(101) surface of tetragonal (P42/nmc) HfO2, indexed on the primitive cell, with water at a chemical potential of -1.5 eV from a free molecule's energy at 0 K, lowest termination found by r²SCAN+rVV10 (remark: this method missed its lab check) -> surface energy 1.42 J/m²
the (201) surface of antipolar orthorhombic (Pbca) Hf0.5Zr0.5O2, long axis a, with water at a chemical potential of -1.5 eV from a free molecule's energy at 0 K, lowest termination found by r²SCAN+rVV10 (remark: not checked against measurements) -> surface energy 1.88 J/m², water coverage 0 H2O per nm²
the (111) surface of monoclinic (P21/c) ZrO2, with water at a chemical potential of -1.5 eV from a free molecule's energy at 0 K, lowest termination found by r²SCAN+rVV10 (remark: this method missed its lab check) -> surface energy 1.44 J/m²
the (100) surface of θ (C2/m) Al2O3, with water at a chemical potential of -1.5 eV from a free molecule's energy at 0 K, lowest termination found by r²SCAN+rVV10 (remark: not checked against measurements) -> surface energy 1.00 J/m², water coverage 0 H2O per nm²